DFT results

Compound, Space group, System, Theory, Remark, Result
MnNiSe2S2, Cm, -, vdW-DF-cx, -, magnetic moment 0.40 μB per atom
Pb3SeSnTe3, Pmm2, "neutral Te_Sn, 32-atom cell, from the pure elements", OFR2, doubtful: it includes the strain energy of another functional's geometry, formation energy 1.45 eV
silver dicyanamide (AgC2N3), Pnma, "Mo_Ag, 1 in 8", DFT-PBEsol, doubtful: the cell isn't fully relaxed, substitution energy 2.40 eV
Hf2S2Se4Ta, P3m1, "neutral V_Ta, 36-atom cell", vdW-DF3-opt2, -, density of states within about 0.4 eV of the Fermi level 0.225 states/eV per atom
Al3As3GaP, Amm2, "neutral As_P, 64-atom cell", HISS, -, calculated widest gap near the Fermi level 2.317 eV; calculated gap between filled and empty levels 2.317 eV
L12 Pt3Ag, Pm-3m, "Zn substituting for Pt, 1 in 24", BLYP, doubtful: it includes the strain energy of another functional's geometry, substitution energy -1.03 eV
CNbV, C2/m, "(010) surface, 9.0 Å film", HISS, doubtful: it includes the strain energy of another functional's geometry, surface energy 3.29 J/m²
In2O6SiZn, R-3, "Fe_Si, 1 in 4", DFT-HSE06, -, calculated gap between filled and empty levels 3.214 eV; net spin moment of the cell 2 μB; largest spin moment on one atom 2.022 μB
Cd2HgSeTe2, Cm, "(010) surface, 9.0 Å film", DFT-HSE06, -, ionization energy 5.76 eV
CdNaO2Rb, -, "(001)-oriented film, about 7 Å thick (on the ordered crystal's own axes), with Tl for the outermost Rb", DFT-PBEsol, -, ionization energy 4.46 eV
SbSe4Y5, C2/m, "Cl_Se (site 2 of 2), 1 in 20", DFT (LDA), doubtful: it includes the strain energy of another functional's geometry, substitution energy 0.96 eV
magnesium boron nitride (Mg3BN3), P4/mmm, "Co_B, 1 in 8", PET-OMat-S (machine-learned potential), -, substitution energy 2.81 eV
CuFe2Zr3, -, "(110)-oriented film, about 9 Å thick, with Ag for the outermost Cu", DFT-HSE06, -, calculated band gap 0.00 eV
SSe4TeTi3, Cm, -, r²SCAN+D3(BJ), -, volume 22.4 Å³ per atom
PtGeTe, P213, "neutral Ge vacancy, 24-atom cell, from the pure elements", DFT-HSE06, doubtful: it includes the strain energy of another functional's geometry, formation energy 2.66 eV
Mg4Zn4S7Se, Pm, "Cl substituting for S (site 5 of 7), 1 in 14", DFT-r2SCAN, -, lattice constant a 6.885 Å; lattice constant b 3.933 Å; lattice constant c 12.87 Å; mean distance from the doped site to its 4 nearest neighbours 2.829 Å; change in volume per atom 1.283 %
tetragonal strontium tungstate, -, "Hf_W, 25% Hf", DFT-r2SCAN, -, lattice constant c 11.68 Å; change in volume per atom -0.862 %
BLaO5Si stillwellite, P3_1, "neutral V_O (site 1 of 5), 24-atom cell", optPBE-vdW, -, calculated widest gap near the Fermi level 2.982 eV; calculated gap between filled and empty levels 2.982 eV
AgAl, C2/m, "(100) surface, 12.2 Å film", vdW-DF-C09, doubtful: it includes the strain energy of another functional's geometry, surface energy 1.47 J/m²
Br4CsF4Rb3, Amm2, -, mBEEF, -, hole mass (harmonic mean over directions) 2.812 m_e
Mo3Ni2O8, P6_3mc, "Fe_Ni (4-fold site), 1 in 4", AM05, doubtful: it includes the strain energy of another functional's geometry, substitution energy -1.02 eV
θ-tantalum nitride, -, "F_N, 1 in 18", DFT-r2SCAN, -, lattice constant a 2.938 Å; lattice constant c 2.915 Å; mean distance from the doped site to its 6 nearest neighbours 2.324 Å; change in volume per atom 1.176 %
HfSeTa, P4/nmm, "freestanding sheet, 1 layer", DFT (LDA), -, work function 4.26 eV
DyAl, -, "(110) film, about 10 Å thick, with Lu for the outermost Dy", DFT-r2SCAN, -, density of states within about 0.2 eV of the Fermi level 1.051 states/eV per atom; spin polarisation near the Fermi level -59.08 %; largest spin moment on one atom 4.827 μB
β-tungsten diphosphide, -, "Ca_W, 1 in 12", DFT-PBEsol, -, substitution energy 1.70 eV
CdMg2O4Zn, P4/mmm, "neutral V_Cd, 32-atom cell, from the pure elements", DFT-r2SCAN, -, formation energy 3.99 eV
Ag6Al, I4/mmm, -, DFT-r2SCAN, -, formation energy -0.02 eV per atom
Sb2SnTe4, R-3m, "Zn_Sn, 1 in 4", rVV10, -, calculated gap between filled and empty levels 0.145 eV
cupric oxide (CuO), P4_2/mmc, "P_O, 25% P", DFT-r2SCAN, -, density of states within about 0.4 eV of the Fermi level 0.314 states/eV per atom
Ag4Zr, -, "(001)-oriented film, about 14 Å thick ({110} on the underlying cubic axes)", DFT-r2SCAN, -, density of states within about 0.2 eV of the Fermi level 0.438 states/eV per atom
GaIn3PSb3, R3m, "(11-20) surface, 4.4 Å film", DFT-HSE06, -, calculated band gap 1.80 eV
Nb2PdS3Se3, Cm, "freestanding sheet, 1 layer", DFT (LDA), -, calculated band gap 0.00 eV